Calculated properties

* rhombohedral AlF3, K incorporated on the Al sublattice (K_Al): r2SCAN (remark: this charge state isn't settled) nearest-neighbour K–F distance, charge state +4 2.41 angstrom, off-centre displacement of the K atom at charge +4 2.46 angstrom, nearest-neighbour K–F distance, charge state -1 2.27 angstrom, off-centre displacement of the K atom at charge -1 0.22 angstrom, nearest-neighbour K–F distance, charge state -2 2.30 angstrom, off-centre displacement of the K atom at charge -2 0.01 angstrom